First-principles data

DFT-r2SCAN run on a-InZnO (In:Zn = 2:1), O atom (bonded to 3 In; 2.47 Å from the defect) at an O vacancy holding one H (charge -1; as H on metal; the missing O was bonded to 4 In; nearest metals In at 1.7 Å, In at 2.4 Å, In at 2.5 Å, In at 2.5 Å and Zn at 2.8 Å) (remark: such values missed their lab check; a learned potential made the glass; it may ionize in a larger cell; metals trap two of the electrons, and in HSE06 such forms are almost never as stable as charge +1; includes a lasting rearrangement of the glass) finished: NQCC C_Q for ¹⁷O = 4.60 MHz, EFG asymmetry parameter η = 0.79
rev-vdW-DF2 with HSE06 band edges run on ordered Ga0.125Al0.875N (Cm), Nb_Ga center, ordered alloy, elemental reference states for all atomic chemical potentials (remark: not checked against measurements) finished: ΔH_f (E_F = E_VBM + E_g/2) = 1.09 eV, lowest-formation-energy charge state at midgap = 2 e
HISS run on interstitial H in amorphous In-Si-O with an In/Si atomic ratio of 5/1, E_F = E_C, 18 sampled sites capable of trapping electrons (remark: a learned potential made the glass; not checked against measurements) finished: share of sites most stable in charge state +1 = 100 %
r2SCAN on r2SCAN+rVV10 geometries run on GaN(10-10) fully covered with Ga-OH and N-H groups (one OH per top Ga, one H per top N), Hf atom (in C8H25HfN4; bonded to 4 N, and to 2 O of the surface) of reacted Hf(NMe2)4 (split into C6H18HfN3 (on O) and C2H7N (with H from the slab, with no bond to the surface)), adsorption density 1.01 nm⁻² (remark: other products may be lower) finished: ground-state Bader charge of Hf = 2.48 e, Hf Bader charge (core-hole state, incl. hole charge) = 2.51 e, ΔN_Bader of the adsorbate (core-hole state minus ground state, overestimates charge transfer) = 0.26
DFT-HSE06 run on O atom in an interstitial position near the boundary between orthorhombic Hf0.5Zr0.5O2(100) and amorphous Al2O3, 2.4 Å into the amorphous Al2O3 from interface 1, bonded to 4 Al at charge 0, bonded to 3 Al at charge -2, Fermi level at the VBM of orthorhombic Hf0.5Zr0.5O2, against O2 molecules (remark: one site in one model; not checked against measurements) finished: E^f (q = 0) = 0.96 eV
RPBE//rev-vdW-DF2 run on the reaction N2H4* → 2 NH2* on Ru(10-15) precovered with 0.6 cymene per nm², 1.69 nm² cell, cymene: p-cymene (remark: the search may have missed a lower arrangement of the layer; any barrier to entering the layer is left out) finished: transition-state energy referenced to the vapor-phase reactant = -0.53 eV
HSE06-D3(BJ)//r2SCAN+rVV10 run on (101)-oriented alpha-cristobalite SiO2 with a silanol number of 4.9 OH/nm2 (all single silanols), reaction In-O-H* + Sn(NMe2)4 → In-O-Sn(NMe2)3* + HNMe2 (next cycle's ligand exchange; following O-H* + InMe3 → O-InMe2* + CH4 and then O-InMe2* + H2O → O-InMe(OH)* + CH4 and then O-InMe(OH)* + H2O → O-In(OH)2* + CH4; the grafted In is bonded to one O and one OH of the surface), lateral cell size 1.63 nm² (remark: the starting surface has a lower form) finished: calculated thin-slab band gap including surface states before the reaction = 6.17 eV, slab HOMO energy vs. vacuum before reaction = -8.52 eV, energy of the slab's lowest unoccupied state relative to the vacuum level before reaction = -2.35 eV, calculated band gap of the thin slab at the transition state (surface states included) = 4.24 eV, calculated E_LUMO − E_HOMO of the thin slab after the step (surface states counted, any volatile product removed) = 4.31 eV, vacuum-referenced highest occupied level of the reacted slab once any volatile product has desorbed = -5.88 eV
DFT-r2SCAN run on amorphous phase of In-Ga-Zn-O with 1:1:4 cation stoichiometry, O atom (bonded to 2 In and 2 Zn; 2.48 Å from the defect) at an O vacancy holding one H (charge +1; as H on metal; the missing O was bonded to 2 In and 2 Zn; nearest metals In at 1.9 Å, Zn at 2.0 Å, Zn at 2.2 Å, In at 3.0 Å and Ga at 3.0 Å) (remark: not checked against measurements; a learned potential made the glass; without the cell's charged background, about 0.2 eV higher per unit of positive charge; with the core hole its sign may differ) finished: ΔE_B(O 1s, initial state) with respect to the pristine-film O average = -0.29 eV, defect-induced initial-state shift in the O 1s binding energy of the same atom = 0.36 eV